DFT-r2SCAN run on YBi2PuO8 (C2/m) finished: separation of the two highest valence bands in the VBM spin channel = 0.22 eV